CaAu4P2 (space group R-3m, No. 166) by MS2 (remark: doubtful: it includes the strain energy of another functional's geometry) => formation enthalpy -0.18 eV/atom
PuSb (space group Fm-3m) by DFT (r2SCAN) => formation enthalpy -1.05 eV/atom; vs observed: formation enthalpy = -150 kJ/mol (298 K)
CsRbAgBi (space group Amm2) by vdW-DF3-opt2 (remark: doubtful: it includes the strain energy of another functional's geometry) => formation enthalpy -0.34 eV/atom
Pb3CdTe4 (space group Amm2, No. 38) by hybrid DFT (HSE06) (remark: doubtful: it includes the strain energy of another functional's geometry) => formation enthalpy -0.38 eV/atom
Ni6CuAgAl4 (space group I4/mmm, No. 139) by BEEF-vdW => formation enthalpy -0.42 eV/atom
Y2AuAg3 (space group P4mm, No. 99) by SevenNet-0 (machine-learned potential) => formation enthalpy -0.47 eV/atom
Ga6N4PAs (space group P3m1) by DFT (LDA) (remark: doubtful: it includes the strain energy of another functional's geometry) => formation enthalpy -0.40 eV/atom
Pb3MnBi2O9 (space group P-3m1, No. 164) by hybrid DFT (HSE06) => formation enthalpy -0.95 eV/atom
C13H6F4O4Te (space group P212121) by HSE06+D3(BJ) => formation enthalpy -0.43 eV/atom
ordered Ca0.5Sr0.5InCl3 (space group R3, No. 146) by hybrid DFT (HSE06) => formation enthalpy -1.88 eV/atom
Ca2MgAg4Ga3 (space group P-4m2) by r2SCAN+rVV10 => formation enthalpy -0.28 eV/atom
ordered Sr0.75Ca0.25S (space group P4/mmm, No. 123) by DFT (r2SCAN) => formation enthalpy -2.45 eV/atom
PdCu4Ni2 (space group P-1, No. 2) by DFT (r2SCAN) => formation enthalpy 0.01 eV/atom
MgHg2Se3 (space group Cc, No. 9) by DFT (r2SCAN) => formation enthalpy -0.64 eV/atom
Sr2Mo3O8 (space group C2/m, No. 12) by DFT (r2SCAN) => formation enthalpy -2.45 eV/atom
Mo2Ru7Co3 (space group Pm, No. 6) by r2SCAN+rVV10 (remark: doubtful: it includes the strain energy of another functional's geometry) => formation enthalpy 0.09 eV/atom
Y3Pd3Al2Cd (space group Amm2, No. 38) by PET-OMat-S (machine-learned potential) => formation enthalpy -0.83 eV/atom
LaPd2SbAs (space group P4/nmm, No. 129) by PET-OMat-S (machine-learned potential) => formation enthalpy -0.93 eV/atom
Rh4NiAl5 (space group P4/mmm, No. 123) by hybrid DFT (HSE06) => formation enthalpy -1.22 eV/atom
CoPtCu6 (space group P-6m2, No. 187) by DFT (LDA) => formation enthalpy 0.06 eV/atom
Cr3Pb3STe5 (space group Cm, No. 8) by DFT-PBEsol => formation enthalpy -0.08 eV/atom
Zr6CrSb2 (space group P-62m) by DFT (LDA) (remark: doubtful: it includes the strain energy of another functional's geometry) => formation enthalpy -0.45 eV/atom
NiPd5C2 (space group C2, No. 5) by r2SCAN-L (remark: doubtful: it includes the strain energy of another functional's geometry) => formation enthalpy 0.16 eV/atom
ordered PbCdS0.5Se1.5 (space group Cm, No. 8) by DFT (LDA) (remark: doubtful: it includes the strain energy of another functional's geometry) => formation enthalpy -0.57 eV/atom